{"compound": "CoPtAgAl3", "space_group": "I4/mmm", "method": "PBEsol", "bulk modulus [GPa]": 148}
{"compound": "CuGaP2Se6", "space_group": "P-31c, trigonal", "system": "on the lattice of AgGaP2Se6", "method": "GW (G0W0@HSE06)", "calculated smallest direct gap [eV]": 1.349}
{"compound": "Mn3Co5", "space_group": "Pmm2, orthorhombic", "system": "+4.5% biaxial strain in the (001) plane, other dimensions held", "method": "r²SCAN", "net magnetic moment [μB per atom]": 2.32}
{"compound": "Ag4Tl4S6TeSe", "space_group": "P1, triclinic", "system": "+3.6% uniaxial strain along [001], other dimensions held", "method": "SevenNet-0 (machine-learned potential)", "energy relative to the unstrained cell [meV/atom]": 5.646, "uniaxial stress, positive in tension [GPa]": 1.807}